Relaxed structures from a DFT study of interstitial H near the interface of Al2O3 on In0.5Ga0.5As(110)

They can include metastable forms and reference structures, such as a clean host or a free molecule. Learned potentials proposed many of the starting structures, and made any amorphous part.

A periodic cell (Al60As54Ga30H5In24O90, net moment 1 μB), relaxed in HSE06:
263
Lattice="11.849 0 0 0 12.4576 0 0.4713 -0.3127 30.4117" pbc="T T T"
As 7.336 8.465 0.148
As 1.597 4.257 0.192
As 1.568 8.364 0.188
As 1.581 0.155 0.393
As 7.591 4.419 0.464
Ga 3.044 6.333 0.51
Ga 8.817 6.613 0.636
Ga 8.934 10.238 0.619
Ga 9.086 2.448 0.708
As 7.887 0.119 0.765
Ga 2.737 2.263 0.932
Ga 2.65 10.425 0.863
H 8.75 0.151 2.008
In 0.203 4.293 2.425
In 0.21 8.365 2.44
In 6.026 8.377 2.433
As 10.377 6.343 2.537
In 0.089 0.095 2.568
In 5.945 0.073 2.565
As 4.457 2.208 2.65
In 5.994 4.334 2.569
As 4.373 6.356 2.609
As 4.394 10.445 2.585
As 10.415 10.405 2.591
As 10.441 2.247 2.745
As 7.582 0.077 4.645
As 7.614 4.248 4.633
As 1.695 4.266 4.61
Ga 8.994 6.325 4.625
As 1.693 8.379 4.616
As 7.595 8.384 4.564
Ga 8.971 10.453 4.624
As 1.693 0.085 4.652
Ga 3.051 2.18 4.712
Ga 8.962 2.163 4.721
Ga 3.085 6.327 4.691
Ga 3.051 10.458 4.679
In 11.94 0.065 6.72
In 6.032 4.224 6.727
In 11.942 4.216 6.684
As 4.44 6.295 6.746
As 10.348 6.291 6.707
In 6.041 8.363 6.682
In 11.931 8.374 6.676
As 4.443 10.439 6.717
As 10.339 10.451 6.695
In 6.028 0.066 6.752
As 4.434 2.145 6.768
As 10.348 2.139 6.768
As 1.689 0.043 8.795
As 7.619 0.051 8.831
Ga 3.047 2.13 8.83
Ga 8.993 2.122 8.834
As 1.674 4.2 8.785
As 7.625 4.193 8.812
Ga 3.042 6.279 8.781
Ga 8.996 6.271 8.797
As 7.634 8.347 8.77
As 1.672 8.354 8.762
Ga 3.055 10.421 8.764
Ga 8.987 10.435 8.772
As 4.438 6.248 10.82
In 6.036 8.312 10.845
As 4.461 10.398 10.793
As 10.339 10.411 10.842
In 6.017 0.039 10.908
In 11.954 0.023 10.88
As 4.419 2.101 10.91
As 10.355 2.102 10.902
In 6.023 4.171 10.885
In 11.96 4.167 10.891
As 10.366 6.247 10.882
In 11.95 8.34 10.861
As 1.732 -0.033 12.941
As 1.75 4.148 12.95
Ga 3.089 6.237 12.873
Ga 8.983 6.229 12.949
As 1.734 8.321 12.908
Ga 3.144 10.381 12.864
Ga 8.897 10.408 12.858
As 7.564 0.041 13.017
Ga 3.094 2.053 13.018
Ga 8.957 2.086 12.95
As 7.584 4.168 12.995
As 7.593 8.283 12.952
In 11.831 -0.08 14.882
As 10.444 2.091 14.934
As 10.254 10.323 14.874
As 4.577 10.428 14.875
In 12.03 4.138 15.027
As 4.356 6.201 14.986
As 10.435 6.216 14.985
In 5.989 8.247 15.042
In 11.948 8.37 14.955
In 5.96 4.119 15.079
As 4.437 2.019 15.159
In 6.233 0.026 15.323
Ga 2.593 6.452 16.711
Ga 3.035 10.324 16.745
As 1.596 -0.099 16.927
As 7.869 3.899 16.934
Ga 2.787 2.016 17.029
Ga 9.011 6.064 16.983
Ga 8.932 10.284 16.96
Ga 9.489 1.87 17.197
As 7.566 8.095 17.168
As 1.389 8.502 17.163
As 1.465 4.239 17.325
As 7.818 0.019 17.459
H 4.004 10.464 18.002
H 7.117 4.019 18.239
O 3.57 6.588 18.348
O 10.329 9.933 18.325
O 10.743 2.722 18.429
O 9.955 5.482 18.837
O 3.395 1.404 18.899
Al 11.283 4.332 19.03
O 10.44 0.384 19.14
O 4.981 4.008 19.141
Al 2.1 0.089 19.29
Al 10.993 11.271 19.254
Al 3.789 5.226 19.411
Al 3.861 7.792 19.594
Al 7.041 8.392 19.62
O 5.161 8.971 19.581
O 8.057 9.812 19.722
O 0.809 11.114 19.746
Al 9.741 9.037 19.755
O 8.758 7.595 19.867
Al 11.147 1.744 19.96
Al 4.028 2.622 19.996
O 6.288 11.505 20.073
O 2.782 4.016 20.233
Al 9.003 5.963 20.247
O 1.1 1.306 20.268
Al 4.866 10.563 20.322
O 3.209 11.231 20.271
O 5.951 2.238 20.402
Al 6.241 3.955 20.394
O 0.745 5.667 20.442
O 2.305 8.32 20.373
O 7.35 5.32 20.542
O 4.527 6.44 20.527
Al 1.901 10.06 20.565
O 10.935 3.542 20.703
O 11.269 8.456 20.723
Al 6.34 0.617 20.752
O 10.079 10.656 20.814
Al 8.12 11.134 20.8
Al 0.804 7.342 20.925
O 8.057 0.453 21.152
O 6.696 7.883 21.394
Al 1.663 4.555 21.488
Al 5.942 6.253 21.605
O 10.685 1.161 21.738
O 3.556 2.077 21.68
Al 1.859 1.729 21.788
O 5.44 4.432 21.911
O 9.841 5.864 21.86
Al 11.181 9.875 22.023
O 5.268 0.359 22.073
O 4.998 10.131 22.097
Al 10.226 4.129 22.226
O 1.189 9.898 22.178
Al 9.025 1.343 22.265
O 7.78 10.404 22.427
O 1.142 3.139 22.517
O 8.759 3.076 22.623
Al 6.459 9.191 22.55
O 2.628 5.368 22.717
O 0.58 7.027 22.733
O 1.421 0.447 22.961
Al 4.843 1.908 22.996
Al 10.64 7.095 22.991
Al 11.477 0.365 23.09
O 5.204 6.51 23.178
O 10.438 8.821 23.25
Al 4.783 11.548 23.224
Al 4.32 4.95 23.327
O 11.06 11.183 23.343
O 8.962 0.373 23.747
O 11.14 4.295 23.712
Al 1.969 9.591 23.735
O 2.888 8.105 23.842
O 6.466 1.897 23.902
Al 1.967 6.539 23.915
O 4.292 3.346 24.049
Al 7.977 11.328 23.964
O 4.113 0.661 24.149
Al 7.626 3.215 24.129
O 3.223 10.822 24.11
O 6.127 8.662 24.179
O 6.279 11.623 24.187
Al 0.476 2.919 24.299
O 11.202 1.472 24.428
Al 4.522 7.558 24.399
Al 2.373 0.515 24.466
O 10.119 6.603 24.589
O 6.964 4.674 24.652
Al 10.74 10.007 24.659
O 3.592 5.941 24.906
O 0.681 9.612 24.937
O 2.079 2.179 24.95
O 8.926 10.253 24.995
Al 11.236 5.249 25.247
Al 6.003 0.594 25.285
Al 9.517 1.2 25.283
O 8.85 2.841 25.381
O 0.909 6.307 25.378
Al 3.703 2.729 25.583
O 12.094 3.764 25.851
Al 6.545 8.398 25.886
Al 3.37 10.967 25.939
O 2.115 -0.25 26.012
O 7.716 0.425 25.98
O 7.525 6.921 26.059
Al 9.272 6.932 26.108
O 4.844 8.019 26.123
O 5.011 1.736 26.343
Al 6.852 5.224 26.278
O 4.967 11.42 26.286
O 10.82 10.34 26.522
Al 3.785 5.525 26.637
O 2.981 3.911 26.744
O 10.212 5.584 26.742
O 2.612 9.573 26.702
Al 0.786 9.795 26.759
Al 8.905 10.005 26.788
O 7.108 9.719 26.892
O 10.063 1.298 26.966
O 5.371 5.307 27.064
Al 1.197 6.705 27.12
Al 8.973 2.986 27.182
O 9.475 8.301 27.185
Al 1.307 3.581 27.251
O 2.906 6.87 27.437
O 7.737 4.253 27.483
O 12.173 8.168 27.535
Al 3.776 8.46 27.497
Al 5.762 10.677 27.681
Al 1.808 0.238 27.79
Al 7.926 0.3 27.75
O 0.935 1.892 27.834
O 0.735 5.188 27.944
O 0.761 11.221 27.912
O 9.024 11.377 27.933
Al 4.97 1.15 28.095
O 6.287 -0.186 28.3
O 3.424 0.452 28.259
Al 11.072 1.788 28.334
O 8.022 1.955 28.313
O 10.403 3.451 28.274
Al 10.849 5.147 28.339
Al 10.822 11.171 28.301
O 4.746 9.512 28.438
Al 10.667 8.162 28.557
Al 6.921 3.302 28.86
O 5.416 2.521 29.026
O 11.039 0.256 29.263
O 10.476 6.551 29.313
O 10.585 9.725 29.356
H 4.593 6.022 29.772
H 11.808 0.158 29.884

A periodic cell (Al60As54Ga30H5In24O90, net moment 1 μB), relaxed in HSE06:
263
Lattice="11.849 0 0 0 12.4576 0 0.4713 -0.3127 30.4117" pbc="T T T"
As 1.645 4.143 0.158
As 1.616 8.257 0.195
As 7.331 8.402 0.172
As 1.639 -0.002 0.32
H 8.476 3.361 0.427
As 7.431 4.6 0.378
Ga 3.077 6.22 0.508
Ga 9.345 1.681 0.594
Ga 8.857 6.62 0.631
Ga 8.944 10.096 0.726
Ga 2.728 10.318 0.846
As 7.737 12.28 0.791
Ga 2.756 2.114 0.887
H 8.536 12.357 2.087
In 0.213 4.14 2.359
In 0.26 8.222 2.442
As 10.404 6.209 2.516
In 6.061 8.258 2.469
In 0.229 12.346 2.538
As 4.46 2.136 2.638
In 6.012 4.25 2.581
As 4.381 6.255 2.627
As 4.408 10.295 2.631
As 10.466 10.262 2.639
As 10.554 2.007 2.712
In 5.862 12.423 2.699
As 7.669 4.116 4.605
As 1.686 4.151 4.581
Ga 9.033 6.205 4.617
As 1.707 8.259 4.638
As 7.631 8.259 4.586
As 1.754 -0.046 4.667
As 7.606 -0.049 4.673
Ga 9.009 2.015 4.667
Ga 3.064 2.082 4.709
Ga 3.09 6.207 4.699
Ga 3.081 10.321 4.722
Ga 9.006 10.326 4.652
In 0.119 -0.03 6.71
As 10.367 2.037 6.739
In 0.113 4.114 6.675
In 6.074 4.112 6.707
As 4.466 6.177 6.74
As 10.367 6.187 6.709
In 6.068 8.245 6.698
In 11.944 8.272 6.691
As 4.481 10.326 6.744
As 10.364 10.356 6.716
In 6.045 -0.032 6.779
As 4.454 2.051 6.761
As 1.71 -0.04 8.791
As 7.64 -0.03 8.845
Ga 3.066 2.048 8.828
Ga 9.016 2.038 8.821
As 1.69 4.114 8.779
As 7.646 4.108 8.805
Ga 3.067 6.187 8.779
Ga 9.016 6.184 8.801
As 1.697 8.264 8.765
As 7.657 8.26 8.782
Ga 3.075 10.335 8.777
Ga 9.004 10.352 8.784
As 4.455 6.178 10.819
As 4.477 10.332 10.803
As 10.36 10.344 10.845
In 6.028 -0.023 10.916
In 11.973 -0.041 10.877
As 4.431 2.038 10.908
As 10.371 2.035 10.896
In 6.041 4.102 10.88
In 11.977 4.099 10.89
As 10.382 6.178 10.883
In 6.05 8.245 10.851
In 11.968 8.27 10.86
As 1.746 -0.08 12.94
Ga 3.104 6.185 12.872
Ga 8.991 6.178 12.948
As 1.748 8.268 12.906
Ga 3.155 10.331 12.871
Ga 8.908 10.362 12.853
As 7.577 -0.005 13.018
Ga 3.105 2.009 13.018
Ga 8.972 2.038 12.955
As 1.759 4.101 12.951
As 7.596 4.117 12.992
As 7.606 8.236 12.954
In 11.843 -0.107 14.882
As 10.454 2.06 14.947
In 11.941 8.331 14.937
As 10.264 10.296 14.863
As 4.579 10.395 14.884
In 12.037 4.111 15.032
As 4.371 6.17 14.984
As 10.43 6.179 14.987
In 5.999 8.218 15.043
In 5.982 4.09 15.087
As 4.448 1.998 15.156
In 6.232 -0.001 15.317
Ga 2.601 6.451 16.699
Ga 3.015 10.3 16.74
As 1.612 -0.096 16.922
As 7.885 3.876 16.946
Ga 8.931 10.278 16.939
Ga 2.796 2.026 17.024
Ga 9.011 6.05 16.997
As 1.367 8.482 17.146
Ga 9.521 1.841 17.229
As 7.571 8.085 17.168
As 1.476 4.247 17.325
As 7.818 0.004 17.445
H 3.966 10.407 18.009
H 7.118 3.991 18.245
O 3.576 6.623 18.335
O 10.332 9.964 18.3
O 10.754 2.771 18.435
O 9.955 5.518 18.843
O 3.392 1.439 18.897
Al 11.294 4.379 19.049
O 10.454 0.433 19.086
O 4.976 4.046 19.138
Al 10.988 11.31 19.224
Al 2.096 0.124 19.288
Al 3.788 5.268 19.407
Al 3.861 7.833 19.577
Al 7.039 8.426 19.616
O 5.163 9.011 19.58
Al 9.739 9.08 19.736
O 8.049 9.852 19.69
O 0.8 11.154 19.734
O 8.76 7.638 19.872
Al 11.149 1.783 19.953
Al 4.017 2.665 19.993
O 6.271 11.549 20.066
O 2.778 4.064 20.234
O 1.097 1.343 20.266
Al 8.999 6.005 20.25
Al 4.857 10.599 20.328
O 3.202 11.267 20.256
O 5.935 2.281 20.412
Al 6.234 3.998 20.395
O 0.732 5.702 20.433
O 2.302 8.355 20.354
O 7.345 5.362 20.535
O 4.524 6.484 20.518
Al 1.893 10.093 20.545
O 10.935 3.583 20.711
O 11.281 8.511 20.686
Al 6.321 0.658 20.757
O 10.069 10.702 20.779
Al 8.101 11.178 20.766
Al 0.797 7.382 20.913
O 8.046 0.5 21.122
O 6.695 7.926 21.387
Al 1.661 4.601 21.492
Al 5.936 6.301 21.601
O 10.669 1.189 21.708
O 3.542 2.119 21.674
Al 1.847 1.771 21.79
O 5.437 4.484 21.911
O 9.833 5.907 21.866
Al 11.18 9.92 21.988
O 5.25 0.397 22.076
O 4.981 10.173 22.101
Al 9.011 1.388 22.24
Al 10.223 4.173 22.23
O 1.189 9.94 22.159
O 7.757 10.457 22.394
O 1.132 3.186 22.517
Al 6.449 9.234 22.54
O 8.749 3.122 22.605
O 2.622 5.417 22.723
O 0.574 7.068 22.724
O 1.406 0.489 22.961
Al 4.821 1.951 22.991
Al 10.634 7.13 23
Al 11.461 0.405 23.071
O 5.192 6.573 23.167
O 10.423 8.857 23.2
Al 4.765 11.591 23.236
Al 4.32 5.008 23.331
O 11.038 11.221 23.303
O 8.937 0.419 23.721
O 11.132 4.358 23.718
Al 1.966 9.644 23.72
O 2.889 8.159 23.833
O 6.451 1.952 23.888
Al 1.964 6.597 23.916
Al 7.96 11.363 23.937
O 4.276 3.396 24.039
O 4.088 0.713 24.146
Al 7.604 3.28 24.104
O 3.211 10.874 24.125
O 6.128 8.718 24.172
O 6.267 11.677 24.189
Al 0.462 2.97 24.299
O 11.176 1.532 24.39
Al 4.524 7.625 24.396
Al 2.349 0.552 24.475
O 6.929 4.74 24.617
O 10.126 6.677 24.616
Al 10.719 10.027 24.61
O 3.599 6.004 24.906
O 0.691 9.664 24.91
O 2.061 2.223 24.951
O 8.877 10.273 24.958
Al 9.488 1.264 25.241
Al 6.013 0.658 25.269
Al 11.235 5.31 25.259
O 8.823 2.908 25.35
O 0.91 6.367 25.389
Al 3.69 2.773 25.57
O 12.086 3.817 25.858
Al 6.554 8.485 25.885
O 2.067 -0.212 26.023
O 7.718 0.487 25.976
O 7.525 6.99 26.048
Al 3.335 11.017 25.962
Al 9.274 7.002 26.144
O 4.833 8.124 26.118
Al 6.847 5.296 26.243
O 5.003 1.779 26.326
O 4.942 11.452 26.295
O 10.78 10.304 26.398
Al 3.785 5.588 26.635
O 2.987 3.97 26.73
O 10.203 5.627 26.757
O 2.544 9.673 26.781
Al 0.682 9.904 26.753
Al 8.97 10.081 26.778
O 10.058 1.406 26.902
O 7.135 9.794 26.903
O 5.377 5.376 27.058
Al 1.19 6.786 27.133
Al 8.978 3.035 27.164
Al 1.32 3.647 27.248
O 9.449 8.349 27.256
O 7.728 4.298 27.431
O 2.906 6.938 27.43
Al 3.75 8.541 27.497
O 12.157 8.244 27.563
Al 7.927 0.356 27.745
Al 5.765 10.718 27.676
Al 1.766 0.29 27.804
O 0.947 1.951 27.803
O 0.741 5.248 27.948
O 0.57 11.381 27.924
O 9.068 11.456 27.955
Al 4.951 1.174 28.067
O 3.397 0.494 28.238
Al 11.091 1.835 28.246
O 6.287 -0.138 28.288
O 8.019 2.015 28.311
O 10.399 3.488 28.329
Al 10.856 5.19 28.347
O 4.749 9.559 28.454
Al 10.666 8.234 28.591
Al 10.764 11.394 28.666
Al 6.872 3.358 28.776
O 5.387 2.556 28.984
O 10.495 6.598 29.331
O 10.835 0.571 29.425
O 10.585 9.784 29.452
H 4.641 5.906 29.785

A periodic cell (Al60As54Ga30H5In24O90, charge -1), relaxed in HSE06:
263
Lattice="11.849 0 0 0 12.4576 0 0.4713 -0.3127 30.4117" pbc="T T T"
As 1.676 4.282 0.206
As 1.662 8.388 0.194
As 7.352 8.468 0.174
As 1.664 0.175 0.302
As 7.628 4.376 0.465
Ga 3.111 6.345 0.531
Ga 8.829 6.595 0.621
Ga 8.985 10.229 0.601
As 8.002 0.156 0.82
Ga 9.148 2.446 0.814
Ga 2.735 10.473 0.845
Ga 2.824 2.269 0.899
H 8.785 0.06 2.107
In 0.133 0.112 2.441
In 0.258 4.295 2.415
In 0.26 8.368 2.412
As 10.418 6.343 2.52
In 6.071 8.392 2.459
In 6.003 0.118 2.558
In 6.051 4.344 2.571
As 4.434 6.366 2.636
As 10.468 10.41 2.578
As 4.467 10.473 2.593
As 4.503 2.234 2.668
As 10.5 2.252 2.818
As 1.713 0.094 4.593
As 1.737 4.275 4.617
As 7.668 4.252 4.643
Ga 9.049 6.328 4.616
As 1.74 8.39 4.603
As 7.656 8.393 4.575
Ga 9.028 10.467 4.616
As 7.624 0.083 4.662
Ga 3.081 2.18 4.707
Ga 3.127 6.334 4.698
Ga 3.092 10.482 4.66
Ga 9.012 2.161 4.758
In 0.143 0.071 6.683
In 0.134 4.223 6.682
In 6.07 4.228 6.719
As 10.393 6.3 6.709
In 0.129 8.383 6.66
In 6.084 8.373 6.674
As 4.476 10.445 6.712
As 10.386 10.46 6.695
In 6.064 0.069 6.753
As 4.469 2.149 6.769
As 10.395 2.142 6.797
As 4.483 6.304 6.755
As 1.725 0.048 8.78
As 7.653 0.055 8.836
Ga 3.085 2.134 8.827
Ga 9.029 2.125 8.845
As 1.712 4.205 8.789
As 7.66 4.197 8.811
Ga 3.081 6.284 8.782
Ga 9.032 6.275 8.791
As 1.708 8.358 8.759
As 7.67 8.354 8.769
Ga 3.092 10.425 8.756
Ga 9.026 10.441 8.766
As 4.47 6.25 10.824
In 6.069 8.316 10.839
As 4.491 10.401 10.79
As 10.373 10.415 10.842
In 6.047 0.041 10.906
In 11.988 0.027 10.864
As 4.45 2.104 10.914
As 10.387 2.105 10.914
In 6.057 4.173 10.881
In 11.993 4.171 10.887
As 10.395 6.249 10.883
In 11.981 8.342 10.851
As 1.757 -0.031 12.934
Ga 3.117 6.236 12.872
Ga 9.011 6.23 12.95
As 1.76 8.32 12.903
As 7.621 8.285 12.95
Ga 3.169 10.382 12.856
Ga 8.927 10.41 12.854
As 7.592 0.043 13.017
Ga 3.122 2.055 13.02
Ga 8.986 2.086 12.96
As 1.774 4.149 12.952
As 7.612 4.168 12.997
In 11.855 -0.082 14.878
As 10.464 2.087 14.95
In 11.969 8.371 14.947
As 10.273 10.323 14.875
As 4.601 10.429 14.864
In 12.048 4.137 15.028
As 4.383 6.2 14.983
As 10.453 6.216 14.992
In 6.012 8.248 15.035
In 5.989 4.118 15.082
As 4.457 2.023 15.163
In 6.252 0.029 15.315
Ga 2.611 6.447 16.701
Ga 3.064 10.331 16.737
As 1.619 -0.099 16.92
As 7.889 3.891 16.941
Ga 2.8 2.02 17.033
Ga 9.022 6.06 16.991
Ga 8.933 10.283 16.954
Ga 9.526 1.855 17.226
As 7.571 8.093 17.168
As 1.418 8.506 17.15
As 1.48 4.243 17.321
As 7.824 0.016 17.454
H 4.037 10.479 17.985
H 7.118 4.022 18.234
O 3.578 6.585 18.341
O 10.319 9.939 18.323
O 10.773 2.75 18.436
O 9.958 5.497 18.84
O 3.388 1.405 18.903
O 10.449 0.404 19.101
O 4.981 4.002 19.146
Al 11.303 4.366 19.069
Al 2.089 0.087 19.292
Al 10.973 11.28 19.258
Al 3.793 5.225 19.407
Al 3.847 7.791 19.592
Al 7.024 8.396 19.626
O 5.144 8.972 19.579
O 8.042 9.818 19.717
O 0.791 11.116 19.742
Al 9.725 9.044 19.752
O 8.74 7.6 19.865
Al 11.142 1.756 19.962
Al 4.014 2.623 20.005
O 6.265 11.503 20.078
O 2.772 4.025 20.224
Al 8.984 5.967 20.242
O 1.091 1.306 20.268
Al 4.845 10.56 20.336
O 3.187 11.217 20.256
O 5.929 2.231 20.42
Al 6.231 3.947 20.412
O 0.707 5.644 20.412
O 2.281 8.307 20.359
O 7.336 5.318 20.534
O 4.515 6.442 20.525
Al 1.876 10.05 20.561
O 10.909 3.542 20.713
O 11.259 8.461 20.7
Al 6.303 0.608 20.781
O 10.065 10.663 20.808
Al 8.089 11.132 20.807
Al 0.777 7.329 20.909
O 8.028 0.451 21.148
O 6.678 7.886 21.395
Al 1.649 4.55 21.483
Al 5.922 6.255 21.61
O 10.658 1.148 21.715
O 3.531 2.085 21.68
Al 1.839 1.722 21.798
O 5.428 4.438 21.914
O 9.816 5.866 21.85
Al 11.169 9.876 22.022
O 5.2 0.335 22.071
O 4.963 10.117 22.103
Al 10.188 4.129 22.228
O 1.176 9.889 22.176
Al 9.001 1.343 22.258
O 7.753 10.406 22.428
O 1.119 3.14 22.504
O 8.719 3.075 22.601
Al 6.435 9.192 22.56
O 2.613 5.369 22.703
O 0.556 7.007 22.707
O 1.394 0.438 22.956
Al 4.799 1.89 23.01
Al 10.618 7.09 22.985
Al 11.448 0.36 23.08
O 5.176 6.512 23.175
O 10.417 8.815 23.229
Al 4.732 11.532 23.244
Al 4.305 4.946 23.341
O 11.044 11.176 23.336
O 8.945 0.369 23.733
O 11.113 4.3 23.697
Al 1.95 9.589 23.748
O 2.866 8.098 23.829
O 6.428 1.877 23.877
Al 1.945 6.533 23.908
O 4.257 3.337 24.049
Al 7.948 11.334 23.98
Al 7.571 3.206 24.115
O 3.188 10.824 24.132
O 4.068 0.656 24.162
O 6.101 8.652 24.179
O 6.244 11.614 24.171
Al 0.451 2.921 24.29
O 11.171 1.486 24.395
Al 4.494 7.555 24.401
Al 2.32 0.499 24.488
O 6.889 4.658 24.639
O 10.084 6.599 24.571
Al 10.718 9.999 24.658
O 2.045 2.176 24.933
O 3.564 5.93 24.9
O 0.652 9.581 24.926
O 8.898 10.235 24.976
Al 11.21 5.249 25.237
Al 5.962 0.565 25.298
Al 9.498 1.214 25.264
O 8.799 2.844 25.345
O 0.882 6.308 25.364
Al 3.666 2.713 25.586
O 12.073 3.771 25.829
Al 6.52 8.375 25.886
O 2.031 -0.255 26.028
O 7.684 0.399 25.957
O 7.494 6.892 26.05
Al 3.316 11.001 25.993
Al 9.24 6.926 26.093
O 4.82 7.998 26.121
O 4.996 1.741 26.34
Al 6.814 5.194 26.277
O 4.944 11.425 26.268
O 10.794 10.319 26.496
Al 3.747 5.507 26.636
O 2.939 3.897 26.739
O 10.194 5.599 26.725
O 2.584 9.559 26.688
Al 0.743 9.786 26.761
Al 8.902 9.996 26.776
O 10.008 1.334 26.933
O 7.088 9.702 26.869
O 5.334 5.294 27.064
Al 1.167 6.687 27.116
Al 8.958 2.949 27.163
Al 1.255 3.551 27.248
O 9.44 8.284 27.178
O 2.877 6.859 27.431
O 7.695 4.21 27.471
O 12.144 8.145 27.534
Al 3.745 8.456 27.487
Al 7.944 0.279 27.73
Al 5.757 10.672 27.656
Al 1.715 0.22 27.909
O 0.893 1.899 27.858
O 0.705 5.171 27.939
O 0.749 11.146 27.943
O 8.977 11.324 27.933
Al 4.947 1.126 28.085
O 3.397 0.419 28.185
O 10.363 3.454 28.207
O 6.279 -0.193 28.278
O 8.011 1.926 28.331
Al 10.813 5.127 28.315
Al 11.016 1.74 28.428
O 4.728 9.516 28.413
Al 10.81 11.215 28.392
Al 10.636 8.145 28.539
Al 6.912 3.257 28.864
O 5.396 2.485 29.045
O 10.935 0.241 29.218
O 10.45 6.532 29.303
O 10.564 9.689 29.367
H 4.678 6.035 29.807
H 10.843 2.394 30.207
